r²SCAN-L run on Pt-Pd-Au compound PtPd3Au2 (P4/mmm, #123), neutral V_Au defect, vs. pure elements, 24 atoms/cell (remark: doubtful: it includes the strain energy of another functional's geometry) finished: formation energy E_f = 1.0 eV
r²SCAN+rVV10+SOC run on tantalum molybdenum selenide (TaMoSe4) (Pmma, #51), 2D slab, number of layers: 3 finished: DOS near EF (about ±0.2 eV) = 0.513 states/eV per atom
PBEsol+SOC run on cotunnite HfO2 (Pnma), Gd substituting for Hf, 6.25% Gd finished: calculated largest eigenvalue gap in the neighborhood of the Fermi level = 3.192 eV, calculated HOMO-LUMO energy gap ΔEHL = 0.000 eV; vs experiment: undoped HfO2 (phase not stated): band gap = 5.5 eV
LDA run on MoO2 (molybdenum dioxide) (R3m, #160), Se_O defect (site 1 of 2), 1 out of 24 (remark: doubtful: it includes the strain energy of another functional's geometry) finished: substitution energy = 3.2 eV
r2SCAN run on Ba2SrB2O6 (C2/m), neutral Sr-on-Ba antisite, 33-atom cell, from the pure elements finished: formation energy E_f = 0.2 eV
AM05 run on 4H-ZnS (P63mc), Sc substituting for Zn (site 2 of 2), 1 in 16 (remark: doubtful: the moment doesn't fit the electron count, so bands are partly filled on this k-mesh) finished: total spin moment ms of the cell = 0.890 μB, largest atomic spin magnetic moment = 0.502 μB
PBEsol run on Ti-Ta-Al compound TiTaAl4 (Cmcm, #63), (010) facet, t_film = 18.2 Å finished: DOS near EF (about ±0.2 eV) = 0.482 states/eV per atom
r2SCAN run on D019 WIr3 (P63/mmc, #194), Zn_Ir defect, 1 out of 18 finished: lattice parameter a = 5.505 angstrom, cell length c = 4.401 angstrom, average of the 12 shortest interatomic distances from the doping site = 2.737 angstrom, change in cell volume per atom = -0.073 %